tetragonal TlInNpBr6 in #102 / r²SCAN+U / Np 6d orbital occupancy per atom 2.2 / Np 5f orbital occupancy per atom 3.8 / occupied Np 5f band center relative to the valence band maximum -1.89 eV / Br 4p orbital occupancy per atom 5.3 / occupied Br 4p band center relative to the valence band maximum -2.23 eV
tetragonal CaAg4Al8Si in #99 / DFT (r2SCAN) / Ag 4d orbital occupancy per atom 9.7 / barycentre of the filled part of the Ag 4d band referenced to the Fermi energy -6.36 eV / Al 3p orbital occupancy per atom 2.3 / barycentre of the filled part of the Al 3p band referenced to the Fermi energy -3.53 eV / Si 3p orbital occupancy per atom 3.4 / barycentre of the filled part of the Si 3p band referenced to the Fermi energy -3.36 eV